Rh5CuAl4 (P4/mmm) was studied in HSE, where its calculated band-gap energy equals 0.00 eV.

Within SCAN+rVV10, Ga₃Co₄CaSrB (No. 5) is found to have a calculated band-gap energy of 0.00 eV.

Cu₃AsTe₄ (No. 42) was studied in GGA-PBEsol, where its calculated band-gap energy equals 0.00 eV.

Within r2SCANh, Li2MnBr2Cl2 (Pmm2) is found to have a calculated band-gap energy of 4.21 eV.

Within HSE, CaSr₄Ba(110) surface (No. 123) (10.0 Å thick film) is found to have a calculated band-gap energy of 0.00 eV.

BiIn₂O₅(110) surface (No. 15) (10.0 Å thick film) was studied in BEEF-vdW (remark: doubtful: the cells may differ in a second way, such as a distortion that only some of them made, so their differences needn't come from the stated change), where its calculated band-gap energy equals 1.24 eV.

A nanosheet of NiSe (No. 166) (N = 3 layers) was studied in r²SCAN, where its calculated band-gap energy equals 0.00 eV.

Within HSE, AuTa₅(100) surface (No. 65) (3.4 Å thick film) is found to have a calculated band-gap energy of 0.00 eV.